We ran r²SCAN on the Co_Ti defect (11-fold site) in Ti [P6/mmm] (1 in 36) and found that its substitution energy is 0.27 eV.
We ran PBEsol on the Co_Zn defect in Al2O4Zn spinel (1 in 4) and found that its substitution energy is 2.12 eV.
We ran r²SCAN on the Fe_Al defect in AlC2Nb2W [P63mc] (1 in 8) (remark: doubtful) and found that its substitution energy is 0.94 eV.
When the Ga_Al defect (10-fold site) in tau4-Al3FeSi2 [Pbcn] (1 in 12) is calculated with r²SCAN, the substitution energy is 0.29 eV.
When the Li_Al defect in B8 AlAs (1 in 18) is calculated with HSE06 (remark: doubtful: it includes the strain energy of another functional's geometry), the substitution energy is 0.30 eV.
When the Ta_Zr defect in P2ScZr [R-3m] (1 in 7) is calculated with PBEsol, the substitution energy is 1.74 eV.
We ran PBEsol on the Bi_Sb defect (4-fold site) in AuLa2Pd4Sb3 [C222] (1 in 9) and found that its substitution energy is 0.57 eV.
When the Ge_As defect in AsInS4 [I-4] (1 in 5) is calculated with MS0 (remark: doubtful: it includes the strain energy of another functional's geometry), the substitution energy is 0.35 eV.
We ran LDA on As substituting for Se in a sheet of Bi2S2Se (1 in 7) (remark: doubtful: it includes the strain energy of another functional's geometry) and found that its substitution energy is 1.70 eV.
We ran SevenNet-0 (machine-learned potential) on the Cu_Sn defect in Pb6S7SeSn2 [Pmmm] (1 in 4) (remark: doubtful: the cell's symmetry or starting geometry may have kept it from a lower structure) and found that its substitution energy is 1.08 eV.
We ran r2SCAN+rVV10 on the Mn_Cr defect in Al3Cr [I4/mmm] (1 in 8) and found that its substitution energy is -0.40 eV.
We ran PBEsol on F substituting for O (4-fold site) in Na4MoN2O2 [P-1] (1 in 8) and found that its substitution energy is 0.48 eV.